Computed values

crystal & case & theory & remark & result \\
\hline
amorphous In-Ga oxide (In:Ga = 2:1) & Ga atom (bonded to 4 O; 3.46 Å from the defect) at interstitial H (charge -1; as H on metal; nearest metals In at 1.8 Å, In at 2.3 Å, Ga at 2.5 Å, In at 3.2 Å and Ga at 3.5 Å) & r²SCAN & such values missed their lab check; a learned potential made the glass; usually not the lowest form at this charge & quadrupole coupling C_Q of ⁷¹Ga -17.3 MHz; field-gradient asymmetry η 0.64 \\
amorphous indium gallium oxide with an atomic In:Ga ratio of 3:1 & Ga atom (bonded to 4 O at 1.82 to 1.90 Å), melt-quench model no. 7, without defects & HSE06 on r2SCAN geometries & such values missed their lab check; a learned potential made the glass & quadrupole coupling C_Q of ⁷¹Ga 14.8 MHz \\
In-Ga-Zn oxide (amorphous, 1:1:2 metal atomic ratio) & Ga atom (bonded to 4 O; 3.49 Å from the defect) at an O vacancy (charge +2; the missing O was bonded to 1 Ga and 2 Zn; nearest metals Zn at 2.4 Å, Zn at 2.5 Å, Ga at 3.0 Å, Zn at 3.1 Å and Ga at 3.3 Å) & LAK on r2SCAN geometries & such values missed their lab check; a learned potential made the glass & quadrupole coupling C_Q of ⁷¹Ga 19.1 MHz \\
amorphous indium gallium oxide with an atomic In:Ga ratio of 1:5 & Ga atom (bonded to 4 O at 1.83 to 1.89 Å), melt-quench model no. 7, without defects & r²SCAN & such values missed their lab check; a learned potential made the glass & quadrupole coupling C_Q of ⁷¹Ga -14.8 MHz; field-gradient asymmetry η 0.51 \\